Simulation summary

r²SCAN+rVV10 predicts that the reaction TaCl5 → TaCl4* + Cl* (dissociative adsorption) on bare Si(100), with buckled dimers (p(2×2)) (1.18 nm² cell) has a change in the outward cell dipole on forming the adsorbed products, relative to the surface before the step of 0.16 e Å.
RPBE//r²SCAN+rVV10 predicts that the etch step F(g) → F (on the site's own Ge), with the surface's Ge-Ge parted (the first reaction of F• near the Ge-Ge chain bond of (*Ge)(*GeH)GeF2; once the site has reacted with 1 HF) on Ge(110) terminated with one H per outermost Ge atom (lateral cell area of 1.36 nm²) (remark: not checked against measurements) has a reaction energy referenced to the separated reactants of -3.64 eV.
r²SCAN+rVV10//rev-vdW-DF2 gives the reaction AlCl2* → AlCl* + Cl* on Al/Ru-terminated RuAl(110) (remark: the same calculation in rev-vdW-DF2 missed its lab check; the slab's lower magnetic state isn't used) a transition-state energy relative to the adsorbed reactant of 0.12 eV.
r²SCAN+rVV10 predicts that the band of the antisymmetric N-H stretch of weakly hydrogen-bonded NH2 bonded to Si (6 modes per cell) at the reacting site before the step N-H* + HfBr4 → N-HfBr3* + HBr on β-Si3N4(0001) with 6.0 NH2 and 6.0 NH per nm² (1.5 nm² cell) (remark: such values missed their lab check in r2SCAN+rVV10; rough for a hydrogen-bonded group) has an anharmonic frequency (Morse estimate) of 3442 1/cm.
B3LYP-D4/C-PCM predicts that the third transition state in the aqueous cleavage of the Si-N bond of Si(NHSiH3)F2-NHSiH3 (a cluster model of silicon nitride) by F⁻ with NH4⁺ (3 further explicit waters, etchant at 1 mol/L, its parts already together, associative path; at this point: Si-O forms) has an internuclear distance of the scissile Si–N bond to the leaving group of 1.917 Å, an imaginary frequency magnitude of 66 1/cm, a length of the forming Si–O bond of 2.715 Å and an entering group–reaction centre–leaving group angle of 72 degrees.
r2SCAN meta-GGA gives B on Al's site next to Ge on Al's site in wurtzite AlN (P63mc) (charge -1, Cs symmetry, local vibrational mode: the only one, mainly a stretch of N-B) a ¹¹B→¹⁰B isotope shift of the harmonic frequency for the defect's B atom of 36.5 1/cm and an isotopic shift in harmonic frequency on replacing ¹⁴N with ¹⁵N at a site 1.38 Å from the defect's B of -19.0 1/cm.
DFT-LDA gives Sr+Ta co-substituted Hf₀.₅Zr₀.₅O₂ with the tetragonal P42/nmc structure (cation-site fractions: 6.25% Sr, 12.5% Ta) (zero stress, one Hf₁₃Zr₁₃Ta₄Sr₂O₆₄ special quasirandom structure (SQS)) (remark: the same calculation in r2SCAN+rVV10 missed its lab check; the tetragonal cell is distorted, and is tetragonal only on average) an energy difference from the polar Pca2_1 phase, E − E(Pca2_1) of -4.5 meV per formula unit.
HSE06-D3//r²SCAN+rVV10 gives CoCp(CO)2 adsorbed on bare monoclinic HfO2(001) (coverage 0.95 per nm², intact) (remark: not checked against measurements; the surface is metastable, as it has a lower form; a bond of the surface opens) an adsorption energy (negative if bound) of -2.64 eV.
CCSD(T)//ωB97X-D3(BJ) predicts that vapor-phase Mo(CO)₃(PH₃) splitting into neutral Mo(CO)₂(PH₃) and CO fragments (remark: not checked against measurements) has a 0 K bond dissociation energy of 1.86 eV.
harmonic transition-state theory on RPBE//rev-vdW-DF2 predicts that the reaction AlH2(Me-amd)* → AlH(Me-amd)* + H* on Al-terminated NiAl(100) (Me-amd: N,N'-dimethylacetamidinate) has a log10 k_fwd (s⁻¹) at 200 °C of 8.2, a log10 k_fwd (s⁻¹) at 300 °C of 9.2, a log10 k_fwd (s⁻¹) at 400 °C of 9.8, a log10 of the reverse rate coefficient in s⁻¹ per surface site at 300 °C, for unit coverages of the reacting species of 8.7 and a base-10 logarithm of the reactive sticking coefficient at 300 °C of 0.0.
HSE06 hybrid DFT gives the (Mg_Zr + Si_Zr) complex in monoclinic zirconium oxide (P2₁/c) (charge -1, spin 1/2, about C1 symmetry, nucleus: Zr with 7 O at 2.04 to 2.30 Å, 2.15 Å from the atom with the most spin) (remark: this charge is never the stable one; the isotropic part is numerically unsure by about 3 MHz; the isotropic part lacks core polarization) an isotropic component of the ⁹¹Zr hyperfine tensor of 8.79 MHz.
r²SCAN+rVV10//rev-vdW-DF2 predicts that the reaction 5 TiCpCl3(g) + 27/2 Si2Cl6(g) + 5/2 H2(g) → Ti5Si3(s) + 24 SiCl4(g) + 5 CpH(g) (remark: this method missed its lab check, putting depositions too far uphill) has a ΔE_elec of reaction of 5.42 eV, a reaction free energy ΔG(T = 200 °C, pi = 1 bar for each gas) of 1.05 eV, a reaction free energy ΔG(T = 300 °C, pi = 1 bar for each gas) of 0.23 eV and a reaction free energy ΔG(T = 400 °C, pi = 1 bar for each gas) of -0.55 eV.
r²SCAN+rVV10//rev-vdW-DF2 predicts that loss of the cyclic CH₂CH₂CHCHCH₂CHCHCH ligand from adsorbed Ir(cyclo-CH₂CH₂CHCHCH₂CHCHCH) to the Ir(100) surface, leaving Ir* (remark: this method puts whole depositions too far uphill) has a ΔrE for separately adsorbed species of -0.24 eV.
r2SCAN meta-GGA predicts that an In atom (bonded to 6 O; to 5 O without the defect; 3.00 Å from the defect) at an O vacancy (charge +2; the missing O was bonded to 3 In; nearest metals In at 2.3 Å, In at 2.5 Å, In at 2.8 Å, In at 3.0 Å and In at 3.1 Å) in amorphous 4:1:1 indium-gallium-zinc oxide (remark: such values missed their lab check, which had only other elements; a learned potential made the glass) has a ¹¹⁵In NQCC (C_Q) of 304 MHz and a ηQ of 0.38.
HSE06 hybrid DFT gives a Pd_Zr center in HfZrO₄ (hafnium zirconate) (P1̄) (chemically ordered alloy, elemental reservoirs (Δμi = 0 for all species)) (remark: a hybrid suits this metal reservoir poorly; not checked against measurements) a formation energy (EF = Eg/2) of 10.40 eV, a favoured charge state with the Fermi energy at the middle of the band gap of -2 e, a formation energy at the VBM for charge state 0 of 11.13 eV, a formation energy at the VBM for charge state -1 of 13.43 eV, a formation energy at the VBM for charge state -2 of 15.85 eV and a formation energy at the VBM for charge state -3 of 20.18 eV.
r²SCAN+rVV10//rev-vdW-DF2 gives the reaction Al(C2H5)3* → Al(C2H5)2* + C2H5* on Al-terminated Al3Ta(110) precovered with 17.9 Ta per nm² (1.4 nm² cell) (remark: the same calculation in rev-vdW-DF2 missed its lab check on clean surfaces' barriers; an adsorbed state may be short-lived; it may split as it lands; no saddle, as the path falls straight to the products) an energy of the highest point on the proposed path relative to the adsorbed reactant of 0.06 eV.